{"compound": "c-BN", "system": "C_{N}–V_{N} pair, charge 0, Cs symmetry", "method": "PBEsol at r²SCAN's lattice", "mean distance from C to 3 B neighbours (for the defect's C) [Å]": 1.541}